First-principles data

| Formula | Symmetry | Method | Result | measured |
|---|---|---|---|---|
| monoclinic K₁₁La₁₃N₂S₂₃ | Pm, monoclinic | r2SCAN | theoretical density 3.64 g cm⁻³; decomposition energy (negative if stable) 37 meV atom⁻¹; E_coh 4.94 eV per atom | - |
| CaZnF4 | I41/a | r2SCAN+rVV10 | theoretical density 4.03 g cm⁻³; decomposition energy (negative if stable) 14 meV atom⁻¹; E_coh 4.68 eV per atom | - |
| monoclinic Cu₅Li₂Pt₈ | P2/m, monoclinic | r2SCAN | theoretical density 15.26 g cm⁻³; decomposition energy (negative if stable) 36 meV atom⁻¹; E_coh 4.83 eV per atom; DOS at EF 0.42 per eV per atom | - |
| monoclinic KO₆PaSrZr | P2₁, monoclinic | r2SCAN | theoretical density 6.03 g cm⁻³; decomposition energy (negative if stable) 17 meV atom⁻¹; E_coh 6.64 eV per atom | - |
| ThSn2O4 | I4/mmm | r2SCAN+rVV10 | theoretical density 7.74 g cm⁻³; decomposition energy (negative if stable) 74 meV atom⁻¹; E_coh 6.11 eV per atom | - |
| cubic AlFe₂W | Fm3̄m, cubic | r2SCAN | theoretical density 10.50 g cm⁻³; decomposition energy (negative if stable) 64 meV atom⁻¹; E_coh 5.33 eV per atom; DOS at EF 0.36 per eV per atom | - |
| monoclinic C₃GaTi₆ | P2₁/m, monoclinic | r2SCAN | theoretical density 4.97 g cm⁻³; decomposition energy (negative if stable) 106 meV atom⁻¹; E_coh 6.10 eV per atom; DOS at EF 0.49 per eV per atom | - |
| Pb3O4 | P21/c | r2SCAN | theoretical density 8.45 g cm⁻³; decomposition energy (negative if stable) 48 meV atom⁻¹; E_coh 3.95 eV per atom | Pb3O4 (P42/mbc): density 9.05 g/cm³ (powder); Pb3O4 (tetragonal, P42/mbc): cohesive energy 3.3927 eV per atom (0 K) |
| monoclinic Co₃Ni₂Pd | C2/m, monoclinic | r2SCAN | theoretical density 9.70 g cm⁻³; decomposition energy (negative if stable) 68 meV atom⁻¹; E_coh 4.55 eV per atom; DOS at EF 0.83 per eV per atom | - |
| trigonal O₄Tl₂W | P3̄m1, trigonal | r2SCAN+rVV10 | theoretical density 8.11 g cm⁻³; decomposition energy (negative if stable) 12 meV atom⁻¹; E_coh 5.25 eV per atom | O4Tl2W (hexagonal): density 7.854 g/cm³ |
| monoclinic Nb₂Ta₇Te | P2₁/c, monoclinic | r2SCAN | theoretical density 12.88 g cm⁻³; decomposition energy (negative if stable) 56 meV atom⁻¹; E_coh 7.14 eV per atom; DOS at EF 1.05 per eV per atom | - |
| orthorhombic AcLa₂S₄ | Cmcm, orthorhombic | PBEsol | theoretical density 5.58 g cm⁻³; decomposition energy (negative if stable) 58 meV atom⁻¹; DOS at EF 0.22 per eV per atom | - |
| triclinic BFe₄Pt₄Rh | P1, triclinic | r2SCAN | theoretical density 13.91 g cm⁻³; decomposition energy (negative if stable) 185 meV atom⁻¹; E_coh 5.46 eV per atom; DOS at EF 0.56 per eV per atom | - |
| SmCu(CN2)2 | Pbcn | r2SCAN | theoretical density 4.03 g cm⁻³ | - |
| monoclinic AlBiO₆Sr₂ | P2₁/c, monoclinic | r2SCAN | theoretical density 6.72 g cm⁻³; decomposition energy (negative if stable) 21 meV atom⁻¹; E_coh 5.14 eV per atom | - |
| orthorhombic Fe₂P₂Th | Pnma, orthorhombic | r2SCAN+rVV10 | theoretical density 9.30 g cm⁻³; decomposition energy (negative if stable) 65 meV atom⁻¹; E_coh 5.51 eV per atom | - |